Simulation summary

Q: What does DFT-HSE06 give for the F-Y pair (F$_{O}$–Y$_{Ge}$) in hexagonal GeO$_{2}$ (charge +1, spin 1/2, about C1 symmetry, nucleus: Ge with 4 O at 1.73 to 1.74 Å, 4.41 Å from the atom with the most spin) (remark: the isotropic part lacks core polarization)?
A: The ⁷³Ge Fermi contact hyperfine interaction is 0.78 MHz and the anisotropic ⁷³Ge hyperfine coupling constant b (A∥ = a + 2b) is -0.02 MHz.

Task: estimate the DD-PBE0 on HSE06 geometries result for the Ga-S pair (Ga$_{Ge}$–S$_{Ge}$) in diamond-cubic Ge (at the measured lattice, charge 0, spin 1/2, about C3v symmetry, nucleus: Ge with 3 Ge at 2.45 to 2.46 Å and 1 S at 2.48 Å, with the most spin, mean of 3 alike) (remark: the cell is far too small for this state; sensitive to the k-mesh; the isotropic part lacks core polarization).
Answer: ⁷³Ge Fermi contact hyperfine interaction -42.9 MHz and anisotropic ⁷³Ge hyperfine coupling constant b (A∥ = a + 2b) -3.95 MHz